* AlMg/a-HfO2 gate stack: r²SCAN with HSE06 band edges (remark: a learned potential made the glass; doubtful) hole barrier height 4.437 eV
* crystalline Nb3HfC4/a-Al2O3 gate stack, with 7 O/nm² at the interface: r²SCAN with HSE06 band edges (remark: a learned potential made the glass; doubtful) hole barrier height 3.735 eV